Compound & Method & Reaction energy [kJ/mol] \\
\hline
pathway for GaBr insertion into the H$_{3}$C-SiH$_{3}$ bond & ωB97M-V (Psi4) & 10.87 \\